Simulation summary

| Compound | Symmetry | System | Functional | HSE06 refractive index at 589 nm (for photon energies below the direct gap) | Refractive-index anisotropy Δn at 589 nm from the HSE06 electronic structure (when below the direct energy gap) |
|---|---|---|---|---|---|
| MgAl2GeN4 | Pmn21 | wavelength: 589 | HSE06 with independent particles, at 589 nm | 2.06 | 0.032 |